Computed values

RPBE//rev-vdW-DF2 predicts that Me-amd adsorbed on Si-terminated MnP-type RhSi(011) (axes b < a < c) (Me-amd: N,N'-dimethylacetamidinate) (remark: the same calculation in rev-vdW-DF2 missed its lab check) has a formation energy referenced to gas-phase CH4, NH3 and H2 of 4.40 eV. r²SCAN-D4//ωB97X-D3(BJ) gives the gas-phase dissociative ionization e⁻ + AsOBr → AsO + Br⁺ + 2 e⁻ (remark: not checked against measurements) a thermochemical threshold at 0 K of 14.83 eV. HSE06 on r²SCAN geometries gives a Zn atom (bonded to 4 O at 1.97 to 2.02 Å) in amorphous InGaZnO4 of low density (5.53 g/cm³) (defect-free, quenched sample 8) (remark: such values missed their lab check; a learned potential made the glass) a nuclear quadrupole coupling constant C_Q of ⁶⁷Zn of -18.8 MHz. rev-vdW-DF2 gives interstitial C at the coincidence interface of tetragonal MoSi2(110) with two sheets of graphene (1 solute per 0.71 nm², 4:13 surface-cell coincidence, twist 13.9°, graphene strain 2.1% and 1.8%) (remark: not checked against measurements; an idealized interface, with no sites tried inside the graphene) an E_seg at the most stable site, relative to a bulk MoSi2 interstitial site (negative = bound) of -3.53 eV.